TaW (C2/m), (100) surface, 11.2 Å film by PBEsol -> mean nearest-neighbor separation 2.689 Å, film thickness t from the outermost nuclear positions 9.513 Å, closest atom–atom distance 2.602 Å
TaNbCN (Imm2), (100) surface, 4.5 Å film by PBE -> mean nearest-neighbor separation 2.106 Å, film thickness t from the outermost nuclear positions 2.810 Å, closest atom–atom distance 2.037 Å
CrB-type SiSr(100), film 7.2 angstroms in thickness by PBE -> mean nearest-neighbor separation 2.858 Å, film thickness t from the outermost nuclear positions 4.818 Å, closest atom–atom distance 2.416 Å
ordered In₀.₅Ga₀.₅Se (R3m, #160), freestanding sheet, 2-layer by PBE+D3(BJ) -> mean nearest-neighbor separation 2.573 Å, height difference Δz between the highest and lowest atoms 13.28 Å, average interlayer spacing 8.154 Å
In₂Sb₂Se₅Te, freestanding sheet by PBE -> mean nearest-neighbor separation 2.786 Å, height difference Δz between the highest and lowest atoms 6.929 Å, cell length a 4.065 Å, cell length b 7.061 Å, average nearest-neighbor distance around Te (CN = 3) 3.055 Å, average nearest-neighbor distance around Se (CN = 3) 2.797 Å
hcp Ag(10-10), film 9.9 angstroms in thickness by PBEsol -> mean nearest-neighbor separation 2.817 Å, film thickness t from the outermost nuclear positions 8.070 Å, closest atom–atom distance 2.794 Å
PdAg2ZnAl4 (Amm2), (010) surface, 5.9 Å film by PBEsol -> mean nearest-neighbor separation 2.527 Å, film thickness t from the outermost nuclear positions 5.158 Å, closest atom–atom distance 2.463 Å
γ-Nb4N3 (I4/mmm), (100) surface, 6.5 Å film by PBEsol -> mean nearest-neighbor separation 2.096 Å, film thickness t from the outermost nuclear positions 4.625 Å, closest atom–atom distance 2.036 Å
TiSi, (010) film, about 12 Å thick, with Zr for the outermost Ti by PBEsol -> mean nearest-neighbor separation 2.629 Å, height difference Δz between the highest and lowest atoms 10.85 Å, substituent–host nearest-neighbor distance in the film 2.641 Å
rubidium cadmium chloride Rb₂CdCl₄ (I4/mmm, #139), (100) face, film 5.2 angstroms in thickness by PBEsol -> mean nearest-neighbor separation 2.737 Å, film thickness t from the outermost nuclear positions 3.708 Å, closest atom–atom distance 2.513 Å
IPZn₂(11-20) (P3m1, #156), film 4.0 angstroms in thickness by PBEsol -> mean nearest-neighbor separation 2.340 Å, film thickness t from the outermost nuclear positions 2.744 Å, closest atom–atom distance 2.244 Å
w-BN(11-20), film 3.8 angstroms in thickness by PBE -> mean nearest-neighbor separation 1.462 Å, film thickness t from the outermost nuclear positions 2.536 Å, closest atom–atom distance 1.418 Å
IrCo2Pt (I-4m2), (100) surface, 7.3 Å film by PBEsol -> mean nearest-neighbor separation 2.503 Å, film thickness t from the outermost nuclear positions 5.542 Å, closest atom–atom distance 2.450 Å
collapsed tetragonal As₂CaFe₂(100) (I4/mmm, #139), film 3.9 angstroms in thickness by PBEsol (remark: doubtful) -> mean nearest-neighbor separation 2.373 Å, film thickness t from the outermost nuclear positions 2.838 Å, closest atom–atom distance 2.280 Å
bronze-phase O₂Ti(001), film 12.5 angstroms in thickness by r2SCAN -> mean nearest-neighbor separation 1.857 Å, film thickness t from the outermost nuclear positions 10.92 Å, closest atom–atom distance 1.782 Å
GeSSeSn(11-20) (R3m, #160), film 6.0 angstroms in thickness by r2SCAN -> mean nearest-neighbor separation 2.457 Å, film thickness t from the outermost nuclear positions 3.894 Å, closest atom–atom distance 2.326 Å